Simulation summary

HSE06 predicts that Ba2ReO4 (I4/mmm, No. 139) has a formation energy of -2.32 eV/atom.

r²SCAN+U predicts that ordered W0.5Mo0.5O2 (Pmc2_1, No. 26) has an atomic volume of 12.9 Å^3/atom.

r²SCAN predicts that PrCd3O5 (Cmcm, No. 63) has a mass per unit volume of 7.49 g/cm3, a signed distance to the hull of all other phases (positive above) of 110 meV atom⁻¹ and a DOS(EF) of 0.35 per eV per atom.

r²SCAN predicts that ScFe4Al8 (I4/mmm) has a formation energy of -0.37 eV/atom.

r²SCAN predicts that Co2TiS4 (P-3m1, No. 164) has a mass per unit volume of 3.76 g/cm3, a signed distance to the hull of all other phases (positive above) of 119 meV atom⁻¹, an E_coh of 4.54 eV/atom and a DOS(EF) of 0.47 per eV per atom.

When NiFe2O4 (Fd-3m) is measured, the bulk modulus is 198.2 GPa. r²SCAN+U gives NiFe2O4 (Pmma, No. 51) a bulk modulus of 178 GPa.

r²SCAN predicts that the RbPO3 (021) surface (Cmcm, No. 63) (remark: perhaps lowered by a distortion) has a surface energy γ of 0.09 J/m2.

r²SCAN predicts that the (110) surface of Zr3Ta2Ga2Si (Cmcm) has a surface energy γ of 2.19 J/m2.

r²SCAN+D4 gives Bi2Sb2Se3 (R-3m, No. 166) a bulk modulus of 33 GPa.

r²SCAN gives Fe2Ge (Pbcm, No. 57) (spin polarization neglected) an atomic volume of 11.4 Å^3/atom.

r²SCAN gives YGaMoO6 (P2_1, No. 4) a magnetic moment of 0.00 μ_B/atom.

r²SCAN+U predicts that GaTi3O6 (Pna2_1, No. 33) has a largest atomic magnetic moment of 0.69 μB, a magnetization of 0.00 T and an E(lowest non-FM order) − E(FM) of -11 meV per magnetic atom.

r²SCAN gives the MnIr3 (10-10) surface (P6_3/mmc, No. 194) a surface energy γ of 2.43 J/m2.

r²SCAN+U+rVV10 gives PbMnGeO4 (Pnma, No. 62) an atomic volume of 14.7 Å^3/atom.

r²SCAN+rVV10 gives NiSnTe3 (Cm, No. 8) a mass per unit volume of 6.92 g/cm3, a signed distance to the hull of all other phases (positive above) of 20 meV atom⁻¹, an E_coh of 3.42 eV/atom and a DOS(EF) of 0.39 per eV per atom.

r²SCAN+rVV10 gives Na4CdO3 (Cc, No. 9) a mass per unit volume of 3.36 g/cm3, a signed distance to the hull of all other phases (positive above) of 39 meV atom⁻¹ and an E_coh of 3.15 eV/atom.

r²SCAN predicts that CsGaTe2 (C2/c, No. 15) has a magnetic moment of 0.00 μ_B/atom.

r²SCAN predicts that Ba2GaSe3 (Cmce, No. 64) has a magnetic moment of 0.00 μ_B/atom.

r²SCAN gives Cu13CrGe3S16 colusite a bulk modulus of 83 GPa.

r²SCAN predicts that WRuIr2Pt (C2/m, No. 12) has a magnetic moment of 0.00 μ_B/atom.

r²SCAN+rVV10 gives CoGeMoSe6 (P21/c) a mass per unit volume of 5.52 g/cm3, a signed distance to the hull of all other phases (positive above) of 58 meV atom⁻¹, an E_coh of 3.89 eV/atom and a DOS(EF) of 0.21 per eV per atom.

r²SCAN predicts that SrLaCuN2 (P4/nmm, No. 129) has an atomic volume of 17.9 Å^3/atom.

PET-MAD, harmonic, on a structure that the potential relaxed and DFT didn't gives SnGeO (Cmcm, No. 63) a lowest Γ-point optical phonon frequency from a machine-learned potential (negative if imaginary) of -126 cm⁻¹, a maximum phonon frequency at Γ from a machine-learned interatomic potential (no NAC) of 562 cm⁻¹, a MLIP-predicted frequency of the softest cell-doubling mode (negative for an unstable mode) of -134 cm⁻¹, an imaginary soft-mode frequency from an ML potential (most negative value, 0 if none) of -134 cm⁻¹ and a maximum phonon frequency (machine-learning potential) of 562 cm⁻¹.

r²SCAN gives SrCaWO5 (P2_12_12_1, No. 19) a formation energy of -2.96 eV/atom.

r²SCAN gives Sr2(C2O4)(O2) (Cmmm) a clamped-ion permittivity ε∞ computed with the r2SCAN functional of 2.60.

HSE06 predicts that cation-ordered orthorhombic ZnTiN2 has a calculated Eg (direct) of 3.98 eV.

r²SCAN predicts that the (110) surface of Co2CrSi (Fm-3m) has an E_vac − EF of 4.64 eV.

Experimentally, HBO2 (III, orthorhombic, Pnma) has a formation enthalpy of -790.86 kJ/mol (298 K, alternative value). r²SCAN gives HBO2 (P2_12_12_1, No. 19) a formation energy of -1.97 eV/atom.

r²SCAN predicts that CrNb15O13 (P4/mmm, No. 123) has a formation energy of -1.97 eV/atom.

r²SCAN gives ZrNbFe4 (F-43m) a shear modulus of 87 GPa and a Young's modulus of 218 GPa.

r²SCAN gives Fe5ZnAl9 (I4, No. 79) a formation energy of -0.19 eV/atom.

r²SCAN+rVV10 gives La2Pd2S5 (I4/m, No. 87) an atomic volume of 22.5 Å^3/atom.